With AM05, we obtain for Nb5Bi(100) surface [Cmmm] (9.2 Å thick layer) an average DOS within approximately ±0.2 eV of the Fermi level of 0.934 states/eV per atom.
With DFT (PBEsol), we obtain for Sc3Rh4Zn(10-10) surface [R-3m] (5.1 Å thick layer) an average DOS within approximately ±0.2 eV of the Fermi level of 0.579 states/eV per atom.
With DFT (r2SCAN), we obtain for Co3Cu2Al8(110) surface [Cmmm] (13.1 Å thick layer) an average DOS within approximately ±0.2 eV of the Fermi level of 0.403 states/eV per atom.
Calculations on Zr8N2O3(110) surface [C2/m] (5.5 Å thick layer) with DFT (r2SCAN) yield an average DOS within approximately ±0.2 eV of the Fermi level of 0.777 states/eV per atom.
Calculations on WMoGe2 [P-6m2] with hybrid DFT (HSE06) yield an average DOS within approximately ±0.2 eV of the Fermi level of 0.259 states/eV per atom and an average v_F of 5.415 10⁵ m/s.
With r2SCAN+SOC, we obtain for Hf2CN(100) surface [P4/nmm] (6.4 Å thick layer) an average DOS within approximately ±0.2 eV of the Fermi level of 0.495 states/eV per atom.
With DFT (r2SCAN), we obtain for Mg3Ir2Ag(110) surface [P4/mmm] (11.2 Å thick layer) (remark: doubtful) an average DOS within approximately ±0.2 eV of the Fermi level of 0.368 states/eV per atom.
Calculations on Mg4NbRh5(110) surface [P4/mmm] (8.8 Å thick layer) with DFT (LDA) yield an average DOS within approximately ±0.2 eV of the Fermi level of 0.667 states/eV per atom.
Calculations on BaCd [Pm-3m] with DFT (r2SCAN) yield an average DOS within approximately ±0.2 eV of the Fermi level of 0.730 states/eV per atom and an average v_F of 6.272 10⁵ m/s.
With SOGGA, we obtain for CoAl6Ge2(10-10) surface [P-62m] (11.5 Å thick layer) an average DOS within approximately ±0.2 eV of the Fermi level of 0.361 states/eV per atom.
Calculations on AgZnTe2(110) surface [I-42d] (6.6 Å thick layer) with PBEsol+D3 yield an average DOS within approximately ±0.2 eV of the Fermi level of 1.076 states/eV per atom.
Calculations on MgRh2Ni(100) surface [I-4m2] (7.5 Å thick layer) with DFT (PBEsol) yield an average DOS within approximately ±0.2 eV of the Fermi level of 1.250 states/eV per atom.